1. InAsS4 in I-4, Ru-for-As substitution, 1 of 5 replaced: DFT-PBEsol substitution energy 0.78 eV
2. beta-moly disilicide, Mn-for-Si substitution, 1 of 18 replaced: hybrid DFT (HSE06) (remark: doubtful: it includes the strain energy of another functional's geometry) substitution energy 1.07 eV
3. ScInGaN3 in Cc, Ti-for-Sc substitution, 1 of 6 replaced: SevenNet-0 (machine-learned potential) substitution energy 0.08 eV
4. marcasite-type cobalt diselenide, Ni-for-Co substitution, 1 of 8 replaced: DFT-PBEsol substitution energy 0.24 eV